{"compound": "CaCu2Al intermetallic", "space_group": "R-3m", "system": "neutral H_i center, 32-atom cell, from the pure elements", "method": "SOGGA", "remark": "doubtful: it includes the strain energy of another functional's geometry", "energy of formation [eV]": -0.39}
{"compound": "Ge3SiO8", "space_group": "C2", "system": "neutral Si-on-Ge antisite (site 1 of 2), 24-atom cell, from the pure elements", "method": "PBEsol", "energy of formation [eV]": -3.49}
{"compound": "Zr3Co2Cu3", "space_group": "P31m", "system": "neutral C interstitial, 24-atom cell, from the pure elements", "method": "HSE06", "remark": "doubtful: it includes the strain energy of another functional's geometry", "energy of formation [eV]": 0.44}
{"compound": "Ta5NbW3Ru3", "space_group": "Pm", "system": "neutral Ru vacancy (site 1 of 3), 24-atom cell, from the pure elements", "method": "r²SCAN+D3(BJ)", "energy of formation [eV]": 3.46}